Task: estimate the DFT (r2SCAN) result for the nonpolar orthorhombic Pbcn polymorph of Hf0.5Zr0.5O2 at an Ce cation fraction of 6.25% (σ = 0, single SQS configuration, Hf15Zr15Ce2O64).
Answer: shortest pseudocubic lattice parameter 4.986 Å, intermediate pseudo-cubic cell parameter 5.242 Å and longest pseudocubic lattice parameter 5.727 Å